Calculated properties

tetragonal ScCo4Sb2 in P42/mnm, Lu at the Sc position (LuSc), 1 in every 4 substituted
functional: optPBE-vdW
DOS within ~0.4 eV of E_F: 1.228 states/eV per atom
spin polarization P close to the Fermi level: -39.97 %
total magnetization of the cell: 15.34 μ_B
largest atomic spin magnetic moment: 1.016 μ_B

Ni2Ge in P-62m
functional: HSE12s
DOS within ~0.4 eV of E_F: 0.247 states/eV per atom

Pd3NiSi4 in Pm, neutral Pd vacancy (site 3 of 3), 32-atom cell, from the pure elements
functional: PET-OMat-S (machine-learned potential)
defect formation enthalpy ΔH_f: 1.93 eV

monoclinic Y2SiMoO8 in C2, neutral Mo self-interstitial (Mo_i), 24 atoms/cell
functional: LAK
remark: doubtful: the moment doesn't fit the electron count, so bands are partly filled on this k-mesh
total magnetization of the cell: 0.870 μ_B
largest atomic spin magnetic moment: 1.031 μ_B

tetragonal MgFe4Sn6 in I-42m, (001) surface, thickness t = 9.5 Å
functional: r²SCAN+rVV10
remark: doubtful
spin polarization P close to the Fermi level: -41.76 %

orthorhombic Ru4Ni in Immm, (010) surface, thickness t = 7.4 Å
functional: GGA-PBEsol
DOS within ~0.2 eV of E_F: 1.371 states/eV per atom

trigonal Ta2W2S7Te in P3m1
functional: GGA-PBEsol
DOS within ~0.4 eV of E_F: 0.357 states/eV per atom

Mn3Cu3Se8 in R-3m, Co substituting for Cu (4-fold site), 1 in 6
functional: PBEsol+DMFT
long-time d-shell moment in the paramagnet (maximum over sites): 2.975 μ_B
largest instantaneous d-shell moment m_inst: 3.260 μ_B

Na2MnTeO6 in R3, Se substituting for O (3-fold site), 1 in 24
functional: HSE
substitutional energy: 3.34 eV

orthorhombic TaO2I in Cmcm, two-dimensional (2D) nanosheet, 2-layer slab
functional: SevenNet-0+D3(BJ) (machine-learned potential)
cleavage energy: 0.29 J m⁻²

tetragonal Be12Mo in I4/mmm, neutral Be vacancy defect (VBe) (12-fold site), Mo-rich limit, 52-atom supercell
functional: r²SCAN
defect formation enthalpy ΔH_f: 1.73 eV

MgIn2 in C2/c, (001) surface, 20.6 Å film
functional: HSE
DOS within ~0.2 eV of E_F: 0.341 states/eV per atom